First-principles data

initially clean monoclinic HfO₂(1̄11) with 0.8 O atoms per nm² replaced by S (surface unit cell of 1.31 nm²) was studied in r²SCAN+rVV10, where its average Bader charge on added S atoms coordinated to 3 Hf equals -1.23 e and its average S–Hf bond length of added S bonded to 3 Hf equals 2.615 Å. the reaction Ti(CH3)Cl3(g) + 7/2 SiH3N(CH3)2(g) → TiSi2(s) + 7/2 CH3NCH2(g) + 3/2 SiCl2(g) + 13/2 H2(g) + CH4(g) was studied in ωB97M(2) with measured sublimation enthalpies and rev-vdW-DF2's formation energy of the solid (remark: the same calculation in ωB97M-V missed its lab check), where its reaction enthalpy ΔH at T = 298 K equals 5.24 eV. monoclinic (P21/c) HfO2 with Ce on 6.25% of the cation sites (clamped to the polar phase's (001) plane at -1% biaxial strain, in its own lowest orientation, one quasi-random Hf30Ce2O64 cell) was studied in r²SCAN+rVV10, where its mean BEC of Ce equals 5.49 e, its mean BEC of Hf equals 5.18 e and its mean BEC of O equals -2.60 e. An O atom (neighbours Zn at 1.87 Å (which has 3 O), Zn at 2.06 Å (5 O), In at 2.09 Å (5 O), Zn at 2.13 Å (5 O); 2.45 Å from the defect) at an O vacancy (charge +2; the missing O was bonded to 1 In and 3 Zn; nearest metals Zn at 2.0 Å, Zn at 2.3 Å, In at 2.6 Å, Zn at 2.7 Å and Zn at 3.3 Å) in amorphous In-Zn-O with In:Zn = 1:3 was studied in LAK on r²SCAN geometries (remark: such values missed their lab check; a learned potential made the glass; the sign means little, as η is near 1), where its ¹⁷O quadrupolar coupling constant C_Q equals 2.25 MHz and its ηQ equals 0.89. Within transition-state theory on HSE06-D3(BJ)//r²SCAN+rVV10, the reaction Ru(tmm)(CO)3 → Ru(tmm)(CO)2* + CO (Ru(tmm)(CO)3 = tricarbonyl(trimethylenemethane)ruthenium) on β-Si₃N₄(0001) with 6.0 OH/nm² and 6.0 NH/nm² (1.50 nm² periodic slab, gas held at 10 Pa) (remark: r2SCAN+rVV10 missed its lab check on sticking probabilities; the slab has a lower form; with estimated vibrations) is found to have a log₁₀ of the net reaction rate per surface site (s⁻¹) at 150 °C, side reactions ignored of -14.4, a log₁₀ of the net reaction rate per surface site (s⁻¹) at 250 °C, side reactions ignored of -11.7, a log₁₀ of the net reaction rate per surface site (s⁻¹) at 350 °C, side reactions ignored of -9.8 and a log₁₀ of the net reaction rate per surface site (s⁻¹) at 450 °C, side reactions ignored of -8.4. Within ωB97M-V//ωB97X-D3(BJ), the gas-phase dissociative electron attachment e⁻ + GeClI3 → GeI3 + Cl⁻ (remark: not checked against measurements) is found to have a reaction threshold energy from thermochemistry at 0 K of -0.08 eV. An O atom (of a hydroxyl; neighbours In at 2.12 Å (which has 7 O), In at 2.18 Å (6 O); H at 0.992 Å; 0.99 Å from the defect) at interstitial H (charge +1; as a hydroxyl; nearest metals In at 2.4 Å, In at 2.8 Å, Zn at 2.8 Å, In at 2.8 Å and In at 2.9 Å) in amorphous In-Ga-Zn-O (In:Ga:Zn = 3:1:1) was studied in r²SCAN with half a core hole (remark: such values missed their lab check; a learned potential made the glass), where its oxygen K-edge absorption threshold shift ΔE relative to the same atom in the absence of the defect equals 1.87 eV and its O K-edge XAS centroid shift vs. the same atom in the defect-free structure equals 1.63 eV. the dissociation of adsorbed BO into adsorbed B and O on Al/Co-terminated CoAl(110) was studied in rev-vdW-DF2, where its length of the breaking B-O bond in the transition state equals 2.06 Å, its magnitude of the TS imaginary frequency with the slab atoms held fixed equals 209 1/cm, its net Bader charge on the adsorbate in the activated complex equals -1.71 e and its zero-point energy correction to the forward activation energy equals -0.04 eV. the reaction BeO(g) → Be(g) + O(g) was studied in CCSD(T)//ωB97X-D3(BJ) (remark: not checked against measurements), where its bond dissociation energy at 0 K equals 4.43 eV. An N atom (bonded to 3 Si, and to Al of the surface) of intact adsorbed trisilylamine on clean (0001)-oriented α-Al₂O₃ surface (at a coverage of 0.73/nm²) was studied in r²SCAN ΔSCF on r²SCAN+rVV10 geometries (remark: its lab check passed, but had no case like this; at best metastable, as a reacted form is lower), where its N 1s binding energy (referenced to the vacuum level of the adsorbate-free surface, calibrated to one measured line) equals 403.13 eV. Gd on Al's site in InAl7N8 in Cm (an ordered alloy, on the 2a site with 4 N neighbours at a mean 1.91 Å) was studied in HSE (remark: this charge state isn't settled), where its shortest Gd–N separation, defect charge 0 equals 2.19 Å and its displacement of Gd from the lattice site in charge state 0 equals 0.04 Å. Within rev-vdW-DF2, the Si-terminated MoSi₂(101̄1) slab (hexagonal bulk structure) with HI adsorbed (remark: this method missed its lab check; some starts fell apart, so it may be short-lived) is found to have a chemisorption or physisorption energy (negative if bound) of -0.32 eV. the C₂H₅* → C₂H₄* + H* step on ruthenium/silicon-terminated CsCl-type RuSi(110) was studied in r²SCAN+rVV10//rev-vdW-DF2 (remark: not checked against measurements), where its reaction energy for separately adsorbed reactants and products equals -0.10 eV. An O atom (bonded to 3 In; 3.10 Å from the defect) at an O vacancy holding two H (charge +2; as one H on metal and a hydroxyl; the missing O was bonded to 2 In and 2 Ga; nearest metals Ga at 2.0 Å, In at 2.2 Å, Ga at 2.2 Å, In at 2.7 Å and Ga at 3.4 Å) in amorphous In-Ga-O with In:Ga = 3:1 was studied in LAK on r²SCAN geometries (remark: such values missed their lab check; a learned potential made the glass), where its ¹⁷O quadrupolar coupling constant C_Q equals -3.11 MHz. H trapped at a vacancy of Nb in NbN in P-6m2 (H next to 2 Nb and 4 N, including the vacancy's formation, H taken from H2 gas, removed Nb referred to the pure element) was studied in PBEsol on rescaled r²SCAN geometries (remark: not checked against measurements), where its energy of solution ΔE_sol (ZPE not included) equals 3.58 eV and its solution energy with zero-point vibrational energy (ZPVE) evaluated at the r2SCAN level equals 3.70 eV. the conversion of SiH(NH₂)₂(NHSiH₃) and H₂O to SiH₃(NH₂) and SiH(OH)(NH₂)₂ in an aqueous medium (1 M in pure H2O, no dissociation, no explicit solvent waters) was studied in DLPNO-CCSD(T)/CBS//B3LYP-D4 plus ωB97M-V/SMD solvation (remark: checked against only a few measurements), where its free-energy change ΔG from reactants to products at 25 °C equals -38.9 kJ/mol. N substituting for Os in an off-center position in Al₃Os₂ in I4/mmm was studied in r²SCAN + defect scattering theory (remark: not checked against measurements; spin-orbit coupling would change it), where its direction-averaged residual resistivity per atomic percent in the dilute limit equals 66.6 μΩ cm per at.%, its specific residual resistivity along the a axis (dilute limit) equals 39.0 μΩ cm per at.% and its out-of-plane (c-axis) residual resistivity per at.%, dilute limit equals 122 μΩ cm per at.%. Within transition-state theory on optB88-vdW//r²SCAN+rVV10 (no better than guessing on published processes), the initial uptake of (benzene)(1,3-cyclohexadiene)ruthenium after the inhibitor acetic acid (100 Pa; a full layer wherever it stays) on clean TiN(100) vs. amorphous Si₃N₄ (4.3 NH₂/nm², 4.3 NH/nm²) (p_precursor = 10 Pa) (remark: r2SCAN+rVV10 missed its lab check on sticking probabilities; first steps on ideal surfaces, not a film's selectivity; one patch of a glass that a learned potential made; the limits are for a further step that takes 1 s or no time; the slab has a lower form; this approach missed its lab check on selectivity; uptake on Si3N4 may be too low; uptake on TiN(100) is rough) is found to have a log₁₀ of uptake rate on TiN(100) over Si₃N₄ (lower limit, 150 °C) of -33.0, a log₁₀ of uptake rate on TiN(100) over Si₃N₄ (lower limit, 250 °C) of -26.8, a log₁₀ of uptake rate on TiN(100) over Si₃N₄ (lower limit, 350 °C) of -22.5, an upper estimate of the log10 relative uptake rate, TiN (100) versus Si₃N₄, at 150 °C of -21.7, an upper estimate of the log10 relative uptake rate, TiN (100) versus Si₃N₄, at 250 °C of -14.8 and an upper estimate of the log10 relative uptake rate, TiN (100) versus Si₃N₄, at 350 °C of -11.2. molybdenum at the coincidence-lattice interface of rhodium (111) with the oxygen-terminated (0001) face of α-quartz SiO₂ (1 solute per 0.81 nm², 13:4 surface unit cell match, twist angle 13.9°, SiO₂ strain -1.5% and -1.5%) was studied in r²SCAN (remark: not checked against measurements; an idealized interface, with no sites tried inside the SiO2; the host has moments that may be an artifact; the fracture surfaces are metastable; the bare oxygen-rich face may have a lower form), where its solute segregation energy to the free Rh fracture surface relative to a substitutional site in bulk Rh (negative if bound) equals -0.11 eV. Within r²SCAN+rVV10, an isolated O adatom on Ru(0001) (remark: not checked against measurements) is found to have an adatom adsorption energy, E_ads = E(slab+atom) − E(slab) − E(atom) of -6.004 eV. Within ωB97M-V/SMD//B3LYP-D4 with no outer waters, the transformation of the [SnCl₂(OH)₂(H₂O)₂] octahedron into the [SnCl₂(OH)₂(H₂O)] trigonal bipyramid in water (spin multiplicity 1 for both) (balanced with H2O(l)) (remark: not checked against measurements) is found to have a ΔG° at 25 °C of 9.1 kJ/mol. The copper-fluorine pair (CuZn–FO) in zinc oxide (defect charge +1, Cs point symmetry) was studied in PBEsol at r²SCAN's lattice, where its mean separation of the defect's fluorine atom from 3 neighbouring zinc atoms equals 2.093 Å. An O atom (bonded to 2 Ga and 2 Zn; 2.79 Å from the defect) at an O vacancy holding two H (charge +2; as one H on metal and a hydroxyl; the missing O was bonded to 1 Ga and 3 Zn; nearest metals Ga at 1.7 Å, Zn at 2.1 Å, Zn at 2.2 Å, Zn at 2.7 Å and Ga at 3.0 Å) in amorphous In-Ga-Zn-O (In:Ga:Zn = 1:3:2) was studied in r²SCAN (remark: not checked against measurements; a learned potential made the glass; includes a lasting rearrangement of the glass; without the cell's charged background, about 0.2 eV higher per unit of positive charge; with the core hole its sign may differ), where its O 1s BE shift (initial state only) vs. mean O BE of the defect-free film equals 0.13 eV and its O 1s BE shift (initial state only, same atom, defective minus pristine) equals 0.08 eV. the electron-induced heterolytic cleavage TaCl₃Br → TaCl₂Br⁺ + Cl⁻ in the gas phase was studied in B2GP-PLYP-D3(BJ)//ωB97X-D3(BJ) (remark: not checked against measurements), where its reaction threshold energy from thermochemistry at 0 K equals 8.31 eV. SiH₃N(C(CH₃)(NCH(CH₃)₂))(CH(CH₃)₂)* on Co/Si-terminated CoSi₂(110) was studied in r²SCAN+rVV10//rev-vdW-DF2 (remark: the same calculation in rev-vdW-DF2 missed its lab check on binding energies; some starts fell apart, so it may be short-lived), where its Gibbs free energy change on adsorption (harmonic) at 200 °C and 10 Pa equals 0.59 eV, its Gibbs free energy change on adsorption (harmonic) at 300 °C and 10 Pa equals 0.88 eV and its Gibbs free energy change on adsorption (harmonic) at 400 °C and 10 Pa equals 1.16 eV. The reaction GeH4(g) + Cl* → H* + GeH3Cl(g) (exchange with a surface group; the two bonds swap partners) at a surface Si atom on Cl-terminated Si(001)-(2×1) under −1.5% biaxial strain (surface cell area 2.29 nm²) was studied in ωB97M-V//r²SCAN+rVV10 with a CCSD(T) cluster correction (remark: not checked against measurements), where its activation barrier relative to the adsorbed state equals 1.85 eV, its ETS relative to separated reactants equals 1.69 eV and its reverse activation energy from the adsorbed products equals 1.48 eV. An added B atom (bonded to 3 O at 1.36 to 1.42 Å; 2.4 Å into the amorphous HfO2 from the electrode's outer plane) at interstitial B (2.4 Å into the amorphous HfO2 from the electrode's outer plane) in a stack of amorphous HfO2 between TiN(001) electrodes with 5.2 more O per nm² was studied in LAK ΔSCF on r²SCAN geometries (remark: atoms' shifts narrowly missed their lab check; one small model of the interface; the stack has a lower, rebuilt form; includes a wider rearrangement of the stack; the oxide's binding energies are probably too high), where its BE(B 1s) from the Fermi level after calibration against a single measured line equals 192.26 eV. Within DLPNO-CCSD(T)/CBS//B3LYP-D4 plus ωB97M-V/SMD solvation, the conversion of H₂O and InCl₂(AsH₂)(H₂O) to AsH₃ and InCl₂(OH)(H₂O) in an aqueous medium (1 M in pure H2O, no dissociation, no explicit solvent waters) (remark: checked against only a few measurements) is found to have a free-energy change ΔG from reactants to products at 25 °C of 49.0 kJ/mol. Within HSE06 on r²SCAN+rVV10 geometries, w-GaP with a 180° domain wall on (101̄0) (IDB* in the zigzag configuration) (remark: not checked against measurements) is found to have an areal energy density of the domain wall of 236 mJ/m² and a domain-wall motion barrier per unit wall area of 522.5 mJ/m². Within CCSD(T)//PBE0-D3(BJ), the gas-phase reaction MgCp(NEtMe) → MgCp + NEtMe (remark: not checked against measurements) is found to have a bond dissociation enthalpy, ΔH_298 of 294.1 kJ/mol. Within PBE0-D3(BJ)/SMD//B3LYP-D4 with no outer waters and a literature proton hydration energy, the aqueous half-reaction [MoF(OH)3(H2O)2] + e⁻ ⇌ [MoF(OH)3(H2O)2]⁻ (remark: the same calculation in ωB97M-V/SMD missed its lab check; the method's mean absolute error on like measurements is 0.38 V) is found to have a standard half-cell reduction potential versus SHE of -1.12 V. Within r²SCAN, interstitial platinum (Ptᵢ) in gallium nitride (charge +2, atom: N with 1 Pt at 1.81 Å and 2 Ga at 1.89 to 1.97 Å, 1.8 Å from the defect) is found to have a QTAIM atomic charge of N in the ground state of -1.05 e.